Calculated properties

* carbon–manganese neutral-atom pair in isolation, lowest-energy state found, separate α and β spatial orbitals: scalar-relativistic r2SCAN spin-squared expectation value ⟨S²⟩ at 0.35 Å 0.75, spin-squared expectation value ⟨S²⟩ at 0.4 Å 0.75, spin-squared expectation value ⟨S²⟩ at 0.45 Å 0.75, spin-squared expectation value ⟨S²⟩ at 0.5 Å 0.75, spin-squared expectation value ⟨S²⟩ at 0.6 Å 0.75, spin-squared expectation value ⟨S²⟩ at 0.7 Å 3.75
* decomposition of surface-bound NH2NH to surface-bound NH2N and hydrogen adatom on Ru(10-15): rev-vdW-DF2 N-H bond length in the transition state (breaking bond) 1.37 Å, transition-state imaginary-mode wavenumber with immobile slab atoms, sign dropped 1211 cm-1, Q_ads^TS (Bader, net) -0.39 e, ΔE_ZPE‡ for the forward reaction -0.27 eV
* InAl7N8 (indium aluminum nitride) (Cm), interstitial As (As_i), ordered alloy, elemental reference states for all atomic chemical potentials: rev-vdW-DF2 with HSE06 band edges (remark: a lower state may be missing; not checked against measurements) defect formation energy E^f for a mid-gap Fermi level 7.53 eV, lowest-formation-energy charge state at midgap 0.00 e
* the reaction 38/3 CuAl2(s) + Cu(P(CH3)3)Cp(g) → 8/3 Al4C3(s) + 41/3 CuAl(s) + AlP(s) + 7 H2(g): RPBE//rev-vdW-DF2 (remark: this method missed its lab check, putting depositions too far uphill) reaction energy without zero-point or thermal corrections -0.82 eV, ΔG at 200 °C with each gas at 1 bar -4.57 eV, ΔG at 300 °C with each gas at 1 bar -5.03 eV, ΔG at 400 °C with each gas at 1 bar -5.50 eV
* clean (100)-oriented TiN surface, reaction [C4H7O]* + Ru(tmm)(CO)3 → [C4H7O]Ru(tmm)(CO)2* + CO (Ru(tmm)(CO)3 = tricarbonyl(trimethylenemethane)ruthenium) at a full inhibitor layer of butanal (bound by butanal → C4H7O* + ½ H2; 5.6 per nm²), less one molecule per cell,, 1.78 nm² surface unit cell: optB88-vdW//r2SCAN+rVV10 (remark: not checked against measurements) reaction energy between isolated reactants and isolated products 1.77 eV
* gas-phase oxidative addition Ir(MeCp) + CH3CH2I → Ir(C2H5)(MeCp)I: ωB97M-V//ωB97X-D3(BJ) (remark: this method missed its lab check on transition metals' reaction enthalpies; strong spin-orbit coupling is left out) ΔH of reaction at 298 K -378.8 kJ/mol, Gibbs free energy of reaction at 100 °C and 1 bar -306.9 kJ/mol, Gibbs free energy of reaction at 200 °C and 1 bar -286.9 kJ/mol, Gibbs free energy of reaction at 300 °C and 1 bar -266.9 kJ/mol, Gibbs free energy of reaction at 400 °C and 1 bar -246.9 kJ/mol
* a-Si3N4 with an areal density of 4.3 per nm² for NH2 and 4.3 per nm² for NH, reaction AlH3(NMe3) → AlH3* + NMe3 (AlH3(NMe3) = trihydrido(trimethylamine)aluminium), 1.16 nm² surface unit cell, gas-phase pressure of 10 Pa: transition-state theory on ωB97M-V//r2SCAN+rVV10 (remark: not checked against measurements; its edge-sharing tetrahedra may be unusually reactive; one patch of a glass that a learned potential made; the slab has a lower form) Arrhenius activation energy for desorption of the gaseous product at 250 °C 0.52 eV, base-10 logarithm of the product desorption rate constant in s⁻¹ at 250 °C 10.8
* SiCl4 on an otherwise clean Mo(110) surface, undissociated, 0.89 molecules/nm²: RPA@PBEsol//r2SCAN+rVV10 (remark: not checked against measurements; at best metastable, as a reacted form is lower in r2SCAN+rVV10) adsorption energy (negative if bound) -0.43 eV
* Ag (Fm-3m), interstitial S (S_i): RPBE + defect scattering theory Δρ0/c in the dilute limit 9.77 μΩ cm per at.%
* amorphous silicon oxycarbide with 9% C and no H (modelled as Si42C10O64), reaction Si-C + HF → Si-F + H-C of one molecule with one Si-C bond, at one 1.89 Å bond picked as typical, with the attacked Si bonded to 2 O and 2 C, and the leaving C to 4 Si at angles of 84°, 103° and 112° to the bond, with the molecule beside it, before it reacts: r2SCAN+rVV10 (remark: the glass is a bond-switching model) Si–C distance for the scissile bond (attacked to departing atom) 1.88 Å, distance between the attacked Si and the F of the molecule 3.30 Å, distance d(F–H) between the molecule's F and the H being transferred 0.95 Å, leaving C–transferred H separation 3.92 Å
* amorphous InGaZnO4 (cooled at 270 K/ps), Ga atom (bonded to 5 O; 3.14 Å from the defect) at interstitial H (charge +1; as a hydroxyl; nearest metals Ga at 2.4 Å, Zn at 2.6 Å, Ga at 2.6 Å, In at 2.7 Å and In at 2.7 Å): r2SCAN (remark: such values missed their lab check; a learned potential made the glass) C_Q (e²qQ/h) of ⁷¹Ga 16.5 MHz, η (EFG) 0.89
* the gas-phase reaction Al(CH2CHCH2)I2 → Al(CH2CHCH)I + HI: transition-state theory on r2SCAN-D4//PBE0-D3(BJ) with Lindemann falloff (remark: the same calculation in ωB97M-V missed its lab check on main-group rates; the saddle lies below the separated products) log10 k(T, p) in s⁻¹ for T = 300 °C, p = 100 Pa, bath gas N2 -6.5
* F-covered amorphous HfO2 (6.7 F atoms/nm²), reaction Hf(NMe2)4* → Hf vacancy + Hf(NMe2)4(g) at a top Hf atom (originally bonded to 5 F and 1 O), surface unit cell of 1.19 nm²: rev-vdW-DF2//r2SCAN+rVV10 (remark: not checked against measurements; a state may be metastable; one patch of a glass that a learned potential made; the surface is metastable, as it has a lower form) ΔE_des of the etch product 3.07 eV
* helium–iron neutral-atom pair in isolation, lowest-energy electronic state found: scalar-relativistic r2SCAN highest occupied molecular orbital (HOMO) energy at r = 1.2 Å -4.12 eV, highest occupied molecular orbital (HOMO) energy at r = 1.3 Å -3.99 eV, highest occupied molecular orbital (HOMO) energy at r = 1.4 Å -3.99 eV, highest occupied molecular orbital (HOMO) energy at r = 1.5 Å -3.84 eV, highest occupied molecular orbital (HOMO) energy at r = 1.6 Å -3.74 eV, highest occupied molecular orbital (HOMO) energy at r = 1.8 Å -4.05 eV
* gaseous PbBr2, name: lead dibromide: B2GP-PLYP-D3(BJ)//ωB97X-D3(BJ) (remark: not checked against measurements) vertical IE 9.71 eV, adiabatic IP 9.31 eV, electron affinity (vertical) 1.56 eV, EA (adiabatic) 1.82 eV, first VDE of the corresponding monoanion 1.94 eV
* amorphous In-Ga-Zn oxide (In:Ga:Zn = 2:3:1), H on metal at an O vacancy holding one H (charge -1; with two electrons trapped on metals): LAK on r2SCAN geometries (remark: such values missed their lab check, which had only other elements; a learned potential made the glass; most sites may ionize in a larger cell; some sites include a lasting rearrangement of the glass; most sites are probably less stable than at charge +1) mean magnitude of the ²H quadrupolar coupling constant C_Q over 6 sites 0.091 MHz, ²H quadrupole coupling e²qQ/h (C_Q), smallest magnitude among 6 sites 0.072 MHz, highest absolute value of C_Q(²H) across 6 sites 0.114 MHz, ²H C_Q magnitude std. dev. (1σ, 6 sites) 0.015 MHz